Computed values

downeyite (SeO2) by rev-vdW-DF2 → compression modulus 28 GPa
AuNiO2 (C2/c) by CHGNet 0.3.0 (machine-learned potential) (remark: without LO-TO splitting) → maximum zone-center phonon frequency (no LO-TO splitting) 437 cm-1
AgAuPbO2 (C2/c) by PBEsol → mean atomic volume 17.2 Å^3/atom
LuMnRh2 (Pmmm) by PET-OMat-S (machine-learned potential) → elastic-constant Debye temperature TD 310.7 K
HfMoNb (I4mm) by RPA@r2SCAN → heat of formation -0.03 eV per atom
CsTaBr6 (C2/m), constrained to the CsTaCl6 lattice by vdW-DF-C09 (remark: doubtful: it relaxed to a cell whose proportions differ from the given one's by over 8%) → theoretical smallest direct gap 1.013 eV
Hf2Mo3N4 (P-3m1) by PET-OMat-S (machine-learned potential) → mean atomic volume 11.7 Å^3/atom
TaIr (Pm-3m) by LDA → near-Fermi-level density of states (DOS, window half-width ≈ 0.2 eV) 1.291 states/eV per atom, mean magnitude of the group velocity on the Fermi surface 4.944 10⁵ m/s
Ga2TeSe (P63mc), biaxially strained by +0.8% in the (0001) plane by PET-OMat-S+D3(BJ) (machine-learned potential) → E(ε) − E(0) 0.973 meV atom⁻¹, mean in-plane stress (negative in compression) 0.710 GPa
Hf5Tl2N3 (R-3m) by PBEsol → mean atomic volume 15.5 Å^3/atom
Rb2PbBr2I2 (I4/mmm) by r2SCAN → elastic tensor component C13 5.65 GPa, elastic tensor component C33 25.27 GPa, elastic tensor component C44 2.71 GPa, Poisson's ratio (Hill) 0.324, vL (polycrystal) 2.321 km/s, isotropic aggregate VS 1.184 km/s
NiVSb2 (P63/mmc) by HSE06 → compression modulus 127 GPa
TaPd9Ga2 (P4/mmm) by PBEsol → mean atomic volume 14.6 Å^3/atom
CsOsF6 (R-3m), ε_[1-100] = +1%, uniaxial by PBEsol (remark: doubtful: two programs disagree under PBEsol) → directional harmonic mean hole mass ⟨1/mh*⟩⁻¹ 9.053 m₀
CdCoOS (P4/nmm) by v2-sregTM → reflectivity at 589 nm 28.61 %, 589 nm refractive index 2.166, extinction coefficient at 589 nm 1.454, 193 nm refractive index 1.767, extinction coefficient at 193 nm 1.245
Hf4Mn (Ibam), biaxially strained by -1% in the (001) plane by PBEsol → near-Fermi-level density of states (DOS, window half-width ≈ 0.2 eV) 1.145 states/eV per atom, spin polarization near the Fermi level -6.82 %, largest atomic spin magnetic moment 0.451 μB, E(ε) − E(0) 2.054 meV atom⁻¹, mean in-plane stress (negative in compression) -1.645 GPa